Calculated properties

We ran DFT (r2SCAN) on an O atom (bonded to 1 In and 3 Zn; 3.25 Å from the defect) at interstitial H (charge -1; as H on metal; nearest metals Zn at 1.7 Å, Zn at 1.8 Å, Zn at 2.5 Å, Zn at 2.6 Å and Zn at 3.0 Å) in a-In-Zn-O (cation ratio In:Zn = 1:3) (remark: not checked against measurements; a learned potential made the glass; usually not the lowest form at this charge; includes a lasting rearrangement of the glass; without the cell's charged background, about 0.2 eV higher per unit of positive charge; with the core hole its sign may differ) and found that its O 1s BE shift (initial state only) vs. mean O BE of the defect-free film is 0.27 eV and its defect-induced initial-state shift in the O 1s binding energy of the same atom is -0.17 eV.
When gaseous GaMe2(iPr) (name: isopropyldimethylgallium) is calculated with binary-encounter-Bethe (BEB) theory on Hartree-Fock orbitals with an ωB97M-V threshold (remark: not checked against measurements), the total ionization cross section at an incident electron energy of 10 eV is 0.218 Å², the total ionization cross section at an incident electron energy of 12 eV is 0.757 Å², the total ionization cross section at an incident electron energy of 15 eV is 2.12 Å², the total ionization cross section at an incident electron energy of 20 eV is 6.13 Å², the total ionization cross section at an incident electron energy of 30 eV is 11.7 Å² and the total ionization cross section at an incident electron energy of 50 eV is 16.4 Å².
We ran harmonic transition-state theory on optB88-vdW//rev-vdW-DF2 on the reaction ring-C6* → chain-C6* on Si-terminated tetragonal MoSi2(112) (chain-C6: a chain of bare carbon atoms, ring-C6: a ring of bare carbon atoms) (remark: the same calculation in rev-vdW-DF2 missed its lab check on barriers; a pose that displaces a surface atom is lower; the surface itself rearranges) and found that its log10 k_fwd (s⁻¹) at 200 °C is 4.9, its log10 k_fwd (s⁻¹) at 300 °C is 6.3 and its log10 k_fwd (s⁻¹) at 400 °C is 7.4.
When HfCl4 adsorbed on a full inhibitor layer of ethanol (bound by EtOH + OH* → C2H5O* + H2O; 4.7 per nm²), less one molecule per cell, on amorphous Ta2O5 with 4.7 OH per nm² (1.27 nm² cell, gas at 10 Pa) is calculated with transition-state theory on rev-vdW-DF2//r²SCAN+rVV10 (remark: not checked against measurements; one patch of a glass that a learned potential made; the slab has a lower form; with estimated vibrations), the lg θeq for molecular adsorption at 250 °C, with no reactions considered is -3.5.